Calculations on the Mg-W pair (MgZn–WIn) in ZnGaInO<sub>4</sub> (space group P2/m, No. 10) (Ga and Zn ordered in rows, charge +2, spin 1/2, on the In site with 6 O at a mean 2.19 Å, about C1 symmetry, nucleus: Mg with 5 O at 1.95 to 2.18 Å, part of the defect, 3.6 Å from the atom with the most spin) with r2SCAN on HSE06 geometries (remark: sensitive to the k-mesh; the isotropic part lacks core polarization) yield a ²⁵Mg isotropic hyperfine coupling constant of -0.18 MHz and an anisotropic ²⁵Mg hyperfine coupling constant b (A∥ = a + 2b) of -0.10 MHz.

Calculations on the reaction SiH4(g) → SiH3* + H* (dissociative adsorption) at two atoms of one trimer (bare As and bare As) on clean InAs (111)B substrate with the (2×2) surface structure (1.92 nm² cell) with HSE06-D3(BJ)//r2SCAN+rVV10 (remark: r2SCAN+rVV10 missed its lab check on barriers) yield an activation barrier from the adsorbed state of 1.99 eV, an apparent activation energy (TS relative to the separated reactants) of 1.56 eV and an effective energy barrier (largest climb from any state to any later state on the path) of 1.99 eV.